Simulation summary

Formula & System & Theory & Remark & Result \\
\hline
amorphous SiO2 with 4.1 OH per nm² & band of the rock of CH3 bonded to Si (mixed with the antisymmetric Si-C stretch of CH3 bonded to Si; the 3rd highest in wavenumber of 3 such; one mode per cell) at the reacting site before the step O-H* + O-SiMe2(NMe2)* → (O)2SiMe2* + HNMe2 (earlier: SiMe2(NMe2)2 binds at O-H and loses NMe2 as HNMe2), 1.5 nm² cell & r²SCAN+rVV10 & such values missed their lab check in r2SCAN+rVV10; one small patch, and a learned potential made the glass & wave number (harmonic) 689 cm^-1; vibrational wavenumber in the harmonic approximation with hydrogen exchanged for deuterium 553 cm^-1 \\
otherwise H-terminated Si(110) & band of the bend of SiH bonded to three Si (6 modes per cell) at the reacting site after the step SiH2Cl2(g) → SiHCl2* + H* (at two bonded surface atoms (bare Si and bare Si)), 1.3 nm² supercell & DFT (PBEsol) & the product may have lower forms & intensity-weighted average harmonic wavenumber 591 cm^-1 \\